Compound & Symmetry & Theory & Result \\
\hline
monoclinic BaCaMn$_{4}$As$_{4}$ & #6 & DFT-PBEsol & density of states N(E) averaged over approximately E$_{F}$ ± 0.2 eV 0.712 states/eV per atom; maximum atom-resolved spin moment 2.880 Bohr magnetons \\
tetragonal BaIrPb & #129 & DFT-HSE06 & density of states N(E) averaged over approximately E$_{F}$ ± 0.2 eV 0.491 states/eV per atom \\
tetragonal InGeTe$_{2}$ & #123 & DFT-HSE06 & density of states N(E) averaged over approximately E$_{F}$ ± 0.2 eV 0.383 states/eV per atom; average Fermi velocity 6.637 10⁵ m/s \\
rhombohedral Ir$_{3}$CuAl$_{3}$ & #160 & vdW-DF-C09 & density of states N(E) averaged over approximately E$_{F}$ ± 0.2 eV 0.633 states/eV per atom \\
tetragonal TiRu$_{2}$Al & #123 & DFT-PBEsol & density of states N(E) averaged over approximately E$_{F}$ ± 0.2 eV 0.645 states/eV per atom; average Fermi velocity 3.850 10⁵ m/s \\
rhombohedral V$_{6}$C$_{3}$P & #146 & WC & density of states N(E) averaged over approximately E$_{F}$ ± 0.2 eV 0.771 states/eV per atom \\
tetragonal UCuSb$_{2}$ & #129 & DFT-PBEsol & density of states N(E) averaged over approximately E$_{F}$ ± 0.2 eV 1.882 states/eV per atom; spin polarisation near the Fermi level 83.78 %; maximum atom-resolved spin moment 2.110 Bohr magnetons \\
tetragonal NiAu$_{5}$Ag$_{2}$ & #139 & DFT (LDA) & density of states N(E) averaged over approximately E$_{F}$ ± 0.2 eV 0.398 states/eV per atom \\